* Si$_2$Te, 2D form: HSE06 hybrid DFT computed largest energy gap near the Fermi level 0.301 eV, computed E$_{LUMO}$ − E$_{HOMO}$ 0.301 eV
* NiBi$_2$F$_8$ [C2/m], 2D form, number of layers: 1: HSE06 hybrid DFT (remark: not the ground state) largest on-site spin moment 1.794 Bohr magnetons
* UNi$_5$ [F-43m]: HISS computed band gap 0.00 eV
* CoNi$_4$Al$_5$ [C2/m], (110)-oriented surface, 7.6 Å thick layer: HSEsol computed band gap 0.00 eV
* Mo$_3$IrPt$_2$ [P2/m]: r2SCAN+D3(BJ) V/N 14.8 Å³/atom
* VTaCSe$_2$, 2D form: GGA-PBEsol (remark: doubtful) workfunction 4.80 eV
* C40 TiSi$_2$, (0001)-oriented surface, 10.9 Å thick layer: r2SCAN meta-GGA average DOS within approximately ±0.2 eV of the Fermi level 0.421 states/eV per atom
* LiNbO3-type ZnTiO$_3$: rigid-ion Morse (force field) arithmetic mean of the Voigt and Reuss shear moduli 105.3 GPa, Hill-averaged Young's modulus 269.4 GPa, elastic modulus C$_{11}$ 355.9 GPa, elastic modulus C$_{12}$ 132.4 GPa, elastic modulus C$_{13}$ 122.1 GPa, elastic modulus C$_{33}$ 359.6 GPa
* CaLaGaSi [Amm2], neutral He interstitial, 28-atom cell: r2SCAN+D3(BJ)-ATM average DOS within approximately ±0.4 eV of the Fermi level 0.437 states/eV per atom
* ZrNbCN [P3m1], Hf atom occupying a Zr lattice site (site 3 of 3), dopant: Hf, 16.7%: GGA-PBEsol average DOS within approximately ±0.4 eV of the Fermi level 0.286 states/eV per atom
* Mg$_2$TiSiN$_4$ [Pmn2$_1$], As atom occupying a N lattice site (site 1 of 3), on 1 of 16 sublattice sites: r2SCAN meta-GGA substitution energy E$_{sub}$ 4.18 eV
* La$_2$Ni$_3$Si$_2$ [C2/m], (100)-oriented surface, 9.5 Å thick layer: r2SCAN+rVV10 γ$_{surf}$ 1.41 J/m^2
* Pt4Pd3 [Immm], neutral Pd vacancy (next to 2 Pd and 10 Pt), 35-atom cell, Pd-rich: HSE06 hybrid DFT (remark: doubtful: it includes the strain energy of another functional's geometry) E$_{form}$ 1.07 eV
* Ta8Nb5 [P-1], (100) surface, 15.7 Å film: HSE06 hybrid DFT workfunction 4.14 eV
* L12 Pt$_3$Ag: SOGGA (remark: doubtful) mean Fermi speed 3.908 10⁵ m/s
* GeSi$_4$ [I4$_1$/amd], (001)-oriented surface, H-terminated 20.5 Å slab: GGA-PBEsol VBM depth below vacuum 4.70 eV